DFT results

When the reaction HfCp(NMe2)3 → Hf(C5H5)(NMe2)2* + NMe2* (HfCp(NMe2)3 = (cyclopentadienyl)tris(dimethylamido)hafnium) on amorphous HfO2 with 6.7 F per nm² (1.19 nm² cell) is calculated with r2SCAN+rVV10 (remark: not checked against measurements; one patch of a glass that a learned potential made; the slab has a lower form), the reaction energy (from the separated reactants to the adsorbed products, with the surface annealed) is -2.50 eV.
When bis(ethylcyclopentadienyl)ruthenium adsorbed on a full inhibitor layer of aniline (bound by aniline → C6H6N* + H*; 1.4 per nm²), less one molecule per cell, on dried amorphous SiO2 surface exposing strained Si sites (free OH density 1.4 nm⁻²) (supercell area 1.45 nm², p_gas = 10 Pa) is calculated with transition-state theory on r2SCAN+rVV10 (remark: not checked against measurements; crowded by its periodic images; one patch of a glass that a learned potential made; the slab has a lower form; with estimated vibrations), the log10 of the equilibrium fractional coverage by the intact molecule, ignoring reactions (250 °C) is -4.5.
We ran r2SCAN+rVV10 on the reaction Ru(CO)3(dmbd·H)* + H2 → RuH(CO)3* + dmbd·H2 on TiN(111), with a full layer of O in the places of the next N, and H on one O in three, carrying the product of O-H* + Ru(dmbd)(CO)3 → O-Ru(CO)3(dmbd·H)* (0.93 nm² supercell) (remark: the reference surface relaxed to a lower form) and found that its H-C distance at the transition state (a bond that the reaction forms) is 1.58 Å, its Ru-H distance at the transition state (a bond that the reaction forms) is 1.73 Å, its H-H distance at the transition state (a bond that the reaction breaks) is 1.01 Å and its lower bound on the transition state's imaginary frequency is 846 cm-1.
We ran rev-vdW-DF2//r2SCAN+rVV10 on the reaction MoCl5 → MoCl4* + Cl* at a full inhibitor layer of butanethiol (bound by BuSH → C4H9S* + ½ H2; 5.3 per nm²) on (2×1)-O/W(110) with 1/2 ML of O at 3-fold sites (1.70 nm² supercell) (remark: not checked against measurements; a product has no bond to the surface, and might desorb; includes a rearrangement of the surface; the inhibitors move aside, over an unknown barrier) and found that its reaction energy (from the separated reactants to the adsorbed products) is -0.35 eV.
When bis(diethylamino)silane adsorbed on a full inhibitor layer of butanethiol (bound by BuSH → C4H9S* + ½ H2; 5.7 per nm²), less one molecule per cell, on bare (0001) face of ruthenium (supercell area 1.57 nm², p_gas = 10 Pa) is calculated with transition-state theory on rev-vdW-DF2//r2SCAN+rVV10 (remark: not checked against measurements; with estimated vibrations), the log10 of the equilibrium fractional coverage by the intact molecule, ignoring reactions (250 °C) is -10.1.
We ran transition-state theory on rev-vdW-DF2//r2SCAN+rVV10 on the reaction Cl* + MoO2Cl2 → MoO2Cl3* (bound by one of its O in the place of that Cl) on Cu(100), with half a layer of Cl in fourfold hollows (c(2×2)) (1.01 nm² cell, gas at 10 Pa) (remark: this method missed its lab check on sticking probabilities; a higher saddle may lie on the way; the saddle may be that of another motion; with estimated vibrations) and found that its log10 of the rate constant of the reaction from the adsorbed state in s⁻¹ (250 °C) is 3.3.